DFT results

With r²SCAN, we obtain for YbCuBi in P6_3mc (remark: without LO-TO splitting) a highest zone-center phonon of 148 cm-1.
With HSE06 + spin-orbit coupling, we obtain for PdPS in Pbcn a undoped Seebeck coefficient (900 K) of -433 μV/K.
With r2SCAN+rVV10 and r2SCAN, we obtain for ordered MgTe0.25Se0.75 in R3m a mean longitudinal polar phonon of 41 meV.
With r2SCAN+rVV10, we obtain for AuInSe2 in I-42m a highest phonon frequency of 246 cm-1, a highest longitudinal phonon frequency at gamma of 239 cm-1, a mean phonon frequency of 124 cm-1, a Debye temperature of the mean phonon frequency of 239 K, a widest phonon gap of 54 cm-1 and a zero point energy of 23.1 meV/atom.